Within HSE06 hybrid DFT, O_i near a-Al2O3 on β-Ga2O3(-201) (4.2 Å into the β-Ga2O3 from interface 1, bonded to 2 O at charge +2, bonded to 3 Ga at charge -2) (remark: one site in one model) is found to have a spin-only total magnetic moment of the supercell, charge state +2 of 0.00 μB, a nearest-neighbour distance of the O atom (O–O), q = +2 of 1.384 Å and a q_IAO(O), charge state +2 of 0.01 e.
A Ga atom (bonded to 5 O at 1.88 to 2.02 Å) (the lower in coupling of 2 such) in gallium zinc oxide (amorphous, 5 Ga per 1 Zn) (pristine structure from quench run 8) was studied in LAK on r2SCAN geometries (remark: such values missed their lab check; a learned potential made the glass), where its gallium-71 quadrupolar coupling C_Q equals -17.2 MHz.
An H atom (neighbours Zn at 1.86 Å (which has 3 O), In at 1.91 Å (4 O), Zn at 1.98 Å (3 O); nearest O at 2.81 and 2.83 Å) at an O vacancy holding one H (charge +1; as H on metal; the missing O was bonded to 1 In and 3 Zn; nearest metals In at 1.8 Å, Zn at 2.1 Å, Zn at 2.3 Å, Zn at 3.1 Å and Zn at 3.3 Å) in indium zinc oxide (amorphous, 1 In per 1 Zn) was studied in HSE06 on r2SCAN geometries (remark: such values missed their lab check, which had only other elements; a learned potential made the glass; includes a lasting rearrangement of the glass; the sign means little, as η is near 1), where its C_Q (e²qQ/h) of ²H equals -0.032 MHz and its quadrupolar asymmetry parameter η_Q equals 0.85.
The reaction Si-O + CH3OH → Si-OCH3 + H-O of one molecule with one Si-O bond in phosphorus-doped oxide (PSG) with 1 P per 8 Si (Si32P4O74 cell) (attack on Si bonded to 4 O, cleaving one typical 1.61 Å bond to O that bridges 2 Si at 162°) was studied in r2SCAN on r2SCAN+rVV10 geometries (remark: the same calculation in r2SCAN+rVV10 missed its lab check on reaction energies; the glass is a bond-switching model), where its E(product) − E(empty glass) − E(free molecule) equals 0.97 eV.
A complex of a La-on-Hf substitution and a P-on-Si substitution in hafnon (HfSiO4) (charge 0, atom: O with 1 P at 1.55 Å and 2 Hf at 2.20 to 2.30 Å, 1.5 Å from the defect) was studied in PBEsol ΔSCF on r2SCAN geometries (remark: such values missed their lab check), where its O 1s BE shift vs. pristine crystal equals 1.03 eV.
Within PBEsol on HSE06 geometries, a Rh-on-Si substitution in β-Si3N4 (charge 0, spin 1/2, about Cs symmetry, nucleus: Si with 4 N at 1.69 to 1.74 Å, 3.13 Å from the atom with the most spin, mean of 2 alike) (remark: the isotropic part lacks core polarization) is found to have a ²⁹Si isotropic hyperfine coupling constant of -24.3 MHz and an anisotropic HF interaction constant b for ²⁹Si (defined by A∥ = a + 2b) of -1.62 MHz.
Within r2SCAN+rVV10, the band of the antisymmetric deformation of GeH3 bonded to Ge (mixed with the antisymmetric deformation of GeH3 bonded to Si; 2 modes per cell) at the reacting site after the step Ge2H6(g) → GeH3* + GeH3* (at two bonded surface atoms (bare Si and bare Ge)) on otherwise H-terminated Si(110) (A_cell = 1.3 nm²) (remark: not checked against measurements; the product may have lower forms) is found to have an out-of-plane IR intensity per cell of 0.6 km/mol.
A Mn-on-Si substitution in sinoite (Si2N2O) (charge -1, spin 2, about C1 symmetry, nucleus: Si with 1 O at 1.64 Å and 3 N at 1.68 to 1.74 Å, 3.0 Å from the atom with the most spin) was studied in r2SCAN on HSE06 geometries, where its integrated spin magnetization in the atom's Voronoi volume equals 0.011 electrons.
Within r2SCAN meta-GGA, an O atom (bonded to 2 In and 1 Ga; 3.89 Å from the defect) at an O vacancy holding one H (charge -1; as H on metal; the missing O was bonded to 2 In and 1 Ga; nearest metals Ga at 1.5 Å, In at 2.0 Å, In at 2.6 Å, In at 3.2 Å and Ga at 3.2 Å) in indium gallium oxide (amorphous, 2 In per 1 Ga) (remark: such values missed their lab check; a learned potential made the glass; it may ionize in a larger cell; metals trap two of the electrons, and in HSE06 such forms are almost never as stable as charge +1) is found to have an electric quadrupole coupling constant C_Q of the O-17 nucleus of 4.12 MHz and a quadrupolar asymmetry parameter η_Q of 0.63.
A free-standing 1.12 nm thick (101) film of Mo2N [I41/amd] (18 atomic layers, both faces Mo-terminated and cut 0.94 Å above the next Mo/N layer) was studied in RPBE on rescaled r2SCAN geometries (remark: not checked against measurements), where its energy ΔE above the bulk crystalline phase (T = 0 K) equals 0.328 eV per atom and its effective surface energy γ_eff at 0 K (excess energy per nominal area) equals 2.44 J m⁻².
A complex of a Cl-on-O substitution and a La-on-Zr substitution in monoclinic ZrO2 [P21/c] (charge -1, spin 1/2, on the O site with 3 Zr at a mean 2.09 Å, about C1 symmetry, nucleus: O with 4 Zr at 2.11 to 2.38 Å, 2.13 Å from the atom with the most spin) was studied in r2SCAN on HSE06 geometries (remark: in a test radical the isotropic part was over 25% off the all-electron value), where its ¹⁷O Fermi contact term equals -1.84 MHz and its ¹⁷O dipolar hyperfine coupling T (A∥ = a_iso + 2T) equals -5.62 MHz.
Within BEEF-vdW on rev-vdW-DF2 geometries, an ordered monolayer of the carboxylic acid C11H5F17O2 (R-COOH → RCOO* + H*, R = 1H,1H,2H,2H-perfluorodecyl, H* on a surface anion) on bare (010) facet of the β polymorph of Ga2O3 (remark: not checked against measurements; the uncoated surface has a lower, rebuilt form; a small difference, which magnifies errors) is found to have a differential reaction energy per molecule from 1.46 to 2.91 molecules/nm² (negative = favorable) of -2.6 eV.
Within r2SCAN meta-GGA, perfect face-centred cubic Cu (strained along the (22-1) normal at 0 K, transverse cell clamped, shear-free, in the smallest cell so no slip can occur) is found to have an average of the two in-plane normal stresses at the normal-stress maximum, tension positive of 12.2 GPa.
Within HSE06 hybrid DFT, Ga on Al's site next to Mg on Al's site in theta-Al2O3 [C2/m] (charge 0, spin 1/2, on the Al site with 4 O at a mean 1.77 Å and the Al site with 6 O at a mean 1.93 Å, about C1 symmetry, nucleus: Al with 6 O at 1.87 to 1.97 Å, 1.97 Å from the atom with the most spin) (remark: HSE06, which gave the structure, may spread the hole too far; the isotropic part lacks core polarization) is found to have a smallest-magnitude principal value of the ²⁷Al hyperfine tensor of -13.0 MHz, an intermediate-magnitude principal value of the ²⁷Al hyperfine tensor of -16.1 MHz and an aluminum-27 A-tensor principal value with the largest magnitude of -16.2 MHz.
Within r2SCAN+rVV10//rev-vdW-DF2, the reaction SiHCl3* → SiCl3* + H* on Co/Si-terminated CoSi(100) precovered with 1.9 (Cp) per nm² (1.56 nm² cell) (remark: the same calculation in rev-vdW-DF2 missed its lab check on clean surfaces' barriers; the slab's lower magnetic state isn't used; it binds differently on the clean surface; the clean surface's cell may differ in width; the clean surface's value is doubtful) is found to have an E_TS(covered) − E_TS(clean), both relative to the gas phase of 1.09 eV.
A complex of a Sc-on-Si substitution and a C vacancy defect in 4H-SiC [P63mc] (hk pair with h on the C sublattice and k on the Si sublattice, net magnetic moment 1 μB when the charge is 0 and 0 μB when it is -1) was studied in HISS (remark: the spin is unsure; this method missed its lab check), where its E(0/-1) - E_VBM equals 2.40 eV and its E_CBM - E(0/-1) equals 1.28 eV.